Calculated properties

Crystal	Symmetry	System	Functional	Remark	Electron affinity [eV]
GeSc₂Se₂Te₂(100) slab	Imm2, no. 44	8.4 Å thick layer	revTPSS	-	4.04
MgO₃Si(100) slab	C2/m, no. 12	20.7 Å thick layer	PBEsol	-	3.24
InAlPSb	R3m	(11-20) surface, 4.3 Å film	r2SCAN+D3(BJ)	-	3.59
3R-S₂W	R3m, no. 160	2D sheet, 3 ML	rSCAN	doubtful	4.01
ordered In₀.₈Ga₀.₂Sb(100) slab	Imm2, no. 44	9.1 Å thick layer	WC	-	3.73
Sc2O3	R-3c	(0001) surface, 7.2 Å film	PBE	-	3.47
BP	-	(110)-oriented film, thickness ≈ 11 Å, As substituted for the outermost P	PBE	-	4.90
GaSSeTl	-	2D sheet	PBEsol	doubtful	4.90